Calculated properties

| crystal | space group | case | theory | result |
|---|---|---|---|---|
| tetragonal MnTi$_2$O$_6$ | P4$_2$/mnm, No. 136 | - | r2SCAN+U | theoretical E$_g$^dir 1.28 eV |
| rhombohedral Ti$_3$Co$_4$Ga | R$\bar{3}$m, No. 166 | - | r2SCAN | shear modulus G 103 GPa; E 257 GPa |
| tetragonal ZnGa$_2$GeN$_4$ | I$\bar{4}$2m, No. 121 | neutral Zn-site vacancy | r2SCAN | change in total cell magnetization due to one vacancy 2 Bohr magnetons |
| monoclinic AgRhS$_2$ | P2$_1$/m, No. 11 | - | r2SCAN+D4 | shear modulus G 24 GPa; E 68 GPa |